Sn for Si in the film (site 1, with 4 Si as neighbours) at a contact of amorphous Ti0.33Si0.67 on Si, sample 3 | DFT (r2SCAN) | volume added by the dopant: 8.40 Å³ | energy left once the dopant is taken out: 0.00063 eV | volume change left once the dopant is taken out, in size: 0.23 Å³
phosphorus interstitial at site 1 (3 Ti and 3 Si neighbours) in an amorphous Ti0.50Si0.50 contact layer on silicon (sample 23) | DFT (r2SCAN) | volume added by the dopant: 4.78 Å³ | energy left once the dopant is taken out: 0.00090 eV | volume change left once the dopant is taken out, in size: 0.15 Å³